| formula | space group | method | unscreened free-electron (Drude) plasma energy [eV] | lowest principal unscreened plasma frequency [eV] | lowest plasmon excitation energy [eV] | plasmonic quality factor −ε1/ε2 at 633 nm | percentage of solar radiation absorbed by an opaque slab [%] | visible transmittance T_vis at a film thickness of 10 nm [%] |
|---|---|---|---|---|---|---|---|---|
| PrNiSb2 | P4/nmm, no. 129 | r2SCAN | 3.80 | 2.14 | 15.45 | 0.04 | 42 | 34 |